Simulation summary

## otherwise H-saturated Si(001)(2×1), reaction SiH3Cl(g) → SiH3* + Cl* (dissociative adsorption; SiH3 goes to the Ge atom and Cl to the Si atom) at neighbouring atoms of two dimers in one row (bare Si and bare Ge), 2.36 nm² cell
transition-state theory on HSE06-D3(BJ)//r2SCAN+rVV10 results
remark: r2SCAN+rVV10 missed its lab check on barriers
log10 of the rate constant of crossing the barrier in s⁻¹ (from the adsorbed state, 800 °C): 11.3
log10 of the rate constant of crossing the barrier in s⁻¹ (from the adsorbed state, 1000 °C): 11.5